At the r2SCAN level, Al2GeO5 (C2/c) shows a density of 4.76 g/cm³, an energy above competing phases of 29 meV/atom and a cohesive energy of 5.89 eV/atom.